Calculated properties

With HSE06, we obtain for Co4Pd5PtNi2 (P1) (P1 order with 35% unlike pairs) (remark: doubtful: it includes the strain energy of another functional's geometry) a total energy minus that of the P1 configuration in which 40% of pairs are unlike of 3.407 meV per atom. With MACE-MPA-0 (machine-learned potential), we obtain for monoclinic beryllium tin zinc telluride BeSn2ZnTe4 (C2/m) (biaxial ε∥ = -3%, (001) plane) a strain energy of 9.707 meV per atom and a ⟨σ∥⟩ (tension positive) of -1.591 GPa. With r2SCAN, we obtain for orthorhombic TaVIr10 intermetallic (Imm2) (+3.6% biaxial strain in (001), no Poisson relaxation) an electronic density of states near the Fermi level (within about 0.4 eV) of 0.934 states/eV per atom, a strain energy of 85.37 meV per atom and a ⟨σ∥⟩ (tension positive) of 23.84 GPa. Calculations on rhombohedral titanium niobium aluminum carbide TiNb2AlC3 (R3m) with PET-OMat-S (machine-learned potential) (remark: without LO-TO splitting) yield a highest optical phonon frequency at Γ of 670 cm^-1.